Crystal	Space group	Case	Functional	Workfunction [eV]
HfTaSe2Te2	C2/m	sheet, 2 layers	r2SCAN+D3(BJ)	4.51
TaYN2	Pnma	(010) face, t_film = 6.4 Å	HSE06	3.31